Simulation summary

[r2SCAN on HSE06 geometries] elemental silicon, substitutional nickel dopant, charge -2, spin 1, about C3v symmetry, nucleus: Si with 4 Si at 2.33 to 2.36 Å, 3.75 Å from the atom with the most spin, mean of 3 alike (remark: the isotropic part lacks core polarization): Fermi-contact hyperfine coupling a for silicon-29 = -13.1 MHz, A_dip(²⁹Si) (A∥ = A_iso + 2A_dip) = -1.63 MHz
[transition-state theory on r2SCAN+rVV10] OH-terminated amorphous TiO2 (4.1 OH nm⁻²), reaction O-H* + TiCl4 → O-TiCl3* + HCl, lateral cell area 1.46 nm², under 10 Pa of gas (remark: this method missed its lab check on sticking probabilities; a higher saddle may lie on the way; one patch of a glass that a learned potential made; the adsorbed molecule has a nearly broken bond): log10 of the net rate per site in s⁻¹ at 150 °C, ignoring competing reactions = 4.3, log10 of the net rate per site in s⁻¹ at 250 °C, ignoring competing reactions = 4.2, log10 of the net rate per site in s⁻¹ at 350 °C, ignoring competing reactions = 4.2, log10 of the net rate per site in s⁻¹ at 450 °C, ignoring competing reactions = 4.2
[B2GP-PLYP-D3(BJ)//ωB97X-D3(BJ)] gas-phase dissociative ionization e⁻ + Zr(MeCp)2 → Zr(MeCp)⁺ + MeCp + 2 e⁻ (remark: not checked against measurements): thermodynamic threshold energy at 0 K = 10.28 eV
[detailed balance with unit sticking on optB88-vdW//rev-vdW-DF2] SiH(CH3)3 on the (111) surface of copper (remark: the same calculation in rev-vdW-DF2 missed its lab check on binding energies): log₁₀ of the desorption rate coefficient in s⁻¹ at 200 °C = 9.1, log₁₀ of the desorption rate coefficient in s⁻¹ at 300 °C = 10.1, log₁₀ of the desorption rate coefficient in s⁻¹ at 400 °C = 10.8